First-principles data

## gas-phase abstraction pathway from SiH(CH3)3 + CH3 to SiH(CH2)(CH3)2 + CH4
ωB97X-D3(BJ) results
r_C–H (new bond in product 2): 1.10 Å
Mayer bond order of the second product's new carbon–hydrogen bond: 1.00
Hirshfeld charge of the carbon atom in the second product: -0.17 e

## (10-14)-oriented CoCl2 surface, reaction Co(OH)* + Cl* + H2O(g) → Co(OH)2* + HCl(g) at a top Co atom (originally bonded to 5 Cl), 1.49 nm² cell
ωB97M-V//r²SCAN+rVV10 results
remark: not checked against measurements; a structure isn't fully relaxed
energy change on ligand uptake: 0.44 eV

## gaseous BCl2(PH3), name: dichloro(phosphine)boron
binary-encounter-Bethe (BEB) theory on G0W0 levels//ωB97X-D3(BJ) results
remark: not checked against measurements
total electron impact ionisation cross-section at 50 eV: 14.1 Å²
total electron impact ionisation cross-section at 70 eV: 14.4 Å²
total electron impact ionisation cross-section at 100 eV: 13.5 Å²
total electron impact ionisation cross-section at 200 eV: 10.2 Å²
total electron impact ionisation cross-section at 500 eV: 5.71 Å²
total electron impact ionisation cross-section at 1000 eV: 3.40 Å²

## the reaction HCHO* → CH2* + O* on Ru(0001) precovered with 1.3 PhEt per nm², 1.59 nm² cell, PhEt: ethylbenzene
r²SCAN+rVV10//rev-vdW-DF2 results
remark: the same calculation in rev-vdW-DF2 missed its lab check on clean surfaces' barriers; the clean surface's cell may differ in width
ΔE_TS relative to the clean surface (gas-phase reference for both): 0.06 eV

## supported Pd_3 cluster on θ-TaN(0001) terminated by a complete NH layer at the next N positions, unreacted with the surface
DFT-PBEsol results
remark: the same calculation in r2SCAN+rVV10 missed its lab check; an idealized termination; the flat form isn't level
flat-lying to heaped or upright conversion energy: -0.34 eV

## β-Si3N4(0001) with NH2 and NH coverages of 6.0 and 6.0 nm⁻², etch step (*N)2(*NH)SiBr + HCl(g) → (*N)2SiBrCl···*NH2 (HCl adding across the Si-N back bond (to *NH)), 1.50 nm² cell
HSE06-D3(BJ)//r²SCAN+rVV10 results
remark: not checked against measurements; other bonds change too
relative energy of the product (separated reactants = 0): -0.57 eV

## hydroxylated hexagonal (wurtzite) ZnO(10-10) with terminal OH at 3.0, bridging OH at 3.0 and H2O at 3.0 per nm², surface O atom (bonded to H and Zn, and to Hf of the adsorbate; donating an H bond to O; 0.1 Å below the adsorbate-free surface's top heavy atom) beside the adsorbed product of the step O-H* + Hf(NMe2)4 → O-Hf(NMe2)3* + HNMe2, coverage 0.75 per nm²
r²SCAN ΔSCF on r²SCAN+rVV10 geometries results
remark: its lab check passed, but had no case like this; the product may have lower forms
E_B(O 1s) (adsorbate-free surface E_vac = 0, calibrated to one experimental line): 535.50 eV
O 1s core-level shift with respect to the substrate line: 0.55 eV
O 1s initial-state shift vs. the substrate line: -0.37 eV
final-state (screening) contribution to the O 1s binding energy shift from the substrate line: 0.92 eV

## zinc selenide (ZnSe), P(Se) defect, net spin 0 μB at charge +1 and 1 μB at charge 0
HISS results
remark: one vibration describes it poorly; such values missed their lab check
effective vibrational energy ħΩ of the charge +1 state along the +1/0 configuration coordinate: 24 meV
Huang–Rhys factor S for relaxation in charge state 0 from the geometry of charge state +1: 130
effective vibrational energy ħΩ of the charge 0 state along the +1/0 configuration coordinate: 20 meV

## the reaction CH3CH2OH* → CH2CH2OH* + H* on Ir(111) precovered with 2.9 CH2CHCH2 per nm², 1.03 nm² cell
harmonic transition-state theory on r²SCAN+rVV10//rev-vdW-DF2 results
remark: the same calculation in rev-vdW-DF2 missed its lab check on clean surfaces' barriers
log10(k_1/s⁻¹), forward step, T = 200 °C: 4.4
log10(k_1/s⁻¹), forward step, T = 300 °C: 5.6
log10(k_1/s⁻¹), forward step, T = 400 °C: 6.4
log10 k_b (s⁻¹ per site, unit coverages) at 300 °C: 4.4

## GaAs(110) + 13.3 F/nm² (adsorbed on the bare surface), reaction 1/2 F2(g) → F(surface), 1.35 nm² cell
r²SCAN+rVV10 results
remark: this method missed its lab check on metals; a rebuilt layer, which a real surface needn't reach
average reaction energy from zero to this coverage: -3.54 eV
incremental reaction energy, averaged from 11.8 per nm² up to this coverage: -3.62 eV

## Zr(NMe2)4 adsorbed on clean Pd(111), coverage 0.95 per nm², intact
r²SCAN+rVV10 results
remark: this method missed its lab check
E_slab+ads − E_slab − E_ads,free: -3.80 eV

## reaction Rh(acac)(cod)* → Rh(acac)* + cod* on Rh(100), acac: acetylacetonate, cod: 1,5-cyclooctadiene
RPBE//rev-vdW-DF2 results
remark: only an estimate, as no saddle converged
reaction barrier measured from the adsorbed reactant: 2.30 eV
saddle-point energy with respect to the gaseous reactant: 2.32 eV

## fourth intermediate in the aqueous cleavage of the Si-Ge bond of SiF3-Ge(SiH3)3 (a cluster model of SiGe) by OH⁻, 3 further explicit waters, etchant at 1 mol/L, associative path; at this point: with the bond broken and a new group on the center
ωB97M-V/SMD//B3LYP-D4 results
charge of the central Si in Knizia's intrinsic atomic orbital scheme: 2.01 e
IAO partial charge of the leaving germanium atom: -0.60 e

## La2O3 in the amorphous state, reaction La-O + NH3 → La-NH2 + H-O of one molecule with one La-O bond, at one 2.55 Å bond picked for a low transition state, with the attacked La bonded to 6 O, and the leaving O to 4 La at angles of 89°, 94° and 122° to the bond
r²SCAN+rVV10 results
remark: not checked against measurements; a learned potential made the glass; other bonds change too; the search is unsure in glasses with a metal
reactant complex energy with respect to the isolated molecule and the empty glass: -0.15 eV

## hydroxylated monoclinic ZrO2(001), with 7.5 bridging OH per nm², band of the O-H stretch of OH bonded to two Zr (3 modes per cell) at the reacting site before the step O-H* + MoO2Cl2 → O-MoO2Cl* + HCl, 1.1 nm² cell
DFT-PBEsol results
⟨d⟩ of the stretching bonds: 0.972 Å

## BAs (F-43m), Ge on As's site at the As core of the 90° Shockley partial, Burgers vector 1/6⟨112⟩, line along ⟨110⟩, glide plane (111), core structure: glide set, with the double-period reconstruction, one defect per 13.5 Å of line
DFT (r2SCAN) results
nearest-neighbour distance of Ge in the bulk, charge state -1: 2.07 Å
Löwdin charge of Ge in the bulk, charge state -1: 0.41 e